PBE run on ordered Hf0.75Zr0.25O2 (Amm2), neutral missing Hf atom (site 2 of 2), periodic cell with 24 atoms (remark: doubtful) finished: net spin moment of the cell = 4 μB, largest spin moment on one atom = 0.638 μB
r2SCAN run on GeMnO3 ilmenite, Sn substitutional on Ge, site fraction 1/8 finished: net spin moment of the cell = 0.001 μB, largest spin moment on one atom = 4.514 μB
WC run on Bi2O2S (I4/mmm), N substitutional on O, site fraction 1/10 (remark: doubtful) finished: net spin moment of the cell = 1 μB
PBEsol run on K5CuSb2 (R-3m), Pb substituting for Cu, under +1.2% of biaxial strain in the (0001) plane (on the ordered crystal's own axes), 25% Pb finished: net spin moment of the cell = 1 μB, largest spin moment on one atom = 0.142 μB